| formula | case | method | remark | net number of Co atoms deposited per unit area per cycle at 100 °C [atoms/nm²] | net number of Si atoms deposited per unit area per cycle at 100 °C [atoms/nm²] | net number of Co atoms deposited per unit area per cycle at 200 °C [atoms/nm²] | net number of Si atoms deposited per unit area per cycle at 200 °C [atoms/nm²] | net number of Co atoms deposited per unit area per cycle at 300 °C [atoms/nm²] | net number of Si atoms deposited per unit area per cycle at 300 °C [atoms/nm²] |
|---|---|---|---|---|---|---|---|---|---|
| thermal ALD recipe for CoSi<sub>2</sub> that doses cobalt 2,4-pentanedionate (Co(acac)3) and then SiH<sub>3</sub>N(CH<sub>3</sub>)<sub>2</sub> onto the Si-terminated CoSi<sub>2</sub>(111) substrate | doses: 10 Pa for 2 s then 100 Pa for 10 s, with 5 s purges, acac: acetylacetonate | a mean-field microkinetic model on RPBE//rev-vdW-DF2 (worse than guessing on published processes) | this model missed its lab check; growth from the precursor alone may be false; the model has no sink for the precursor's carbon, so any that stays limits growth; no growth of CoSi2; that may be false, as this functional puts deposition too far uphill | 0.00 | 0.00 | 0.00 | 0.00 | 0.00 | 0.00 |